## gas-phase reaction SiH3N(CH3)2 → SiH3NCH3 + CH3
r2SCAN-D4//PBE0-D3(BJ) results
remark: not checked against measurements
reaction enthalpy at 298 K: 316.8 kJ mol⁻¹

## gas-phase reaction PbH2 → Pb + H2
PBE0-D3(BJ) results
remark: not checked against measurements; spin-orbit coupling is treated only roughly
reaction enthalpy at 298 K: -38.5 kJ mol⁻¹
ΔS_rxn at 298 K and 1 bar: 68 J/(mol K)

## gas-phase reaction GeMe3(NEt2) → GeHMe3 + EtN=CHMe
r2SCAN-D4//PBE0-D3(BJ) results
remark: not checked against measurements
reaction enthalpy at 298 K: 76.7 kJ mol⁻¹

## gas-phase reaction Al(C2H5)2(CH3O) → Al(C2H5)(CH3O)(CH2) + CH3
ωB97M(2)//PBE0-D3(BJ) results
remark: not checked against measurements
reaction enthalpy at 298 K: 349.4 kJ mol⁻¹

## gas-phase reaction WO2Cl2 + SiH4 → WO2HCl + SiH3Cl
ωB97M-V//PBE0-D3(BJ) results
remark: not checked against measurements
reaction enthalpy at 298 K: 35.8 kJ mol⁻¹
ΔrG (298 K, 1 bar): 29 kJ mol⁻¹
ΔrG (500 K, 1 bar): 24 kJ mol⁻¹
ΔrG (700 K, 1 bar): 19 kJ mol⁻¹

## bimolecular gas-phase exchange TiI₄ + SiH₂Cl₂ → TiHI₃ + SiHCl₂I
r2SCAN-D4//ωB97X-D3(BJ) results
remark: not checked against measurements
enthalpy of reaction at 298 K: 104.7 kJ mol⁻¹

## gas-phase reaction WMe6 + H2O → WMe5(OH) + CH4
PBE0-D3(BJ) results
remark: not checked against measurements
reaction enthalpy at 298 K: -132.3 kJ mol⁻¹
ΔS_rxn at 298 K and 1 bar: -3 J/(mol K)

## the gas-phase reaction AlH2Cl → AlHCl + H
r2SCAN-D4//PBE0-D3(BJ) results
remark: not checked against measurements
reaction enthalpy at 298 K: 333.8 kJ mol⁻¹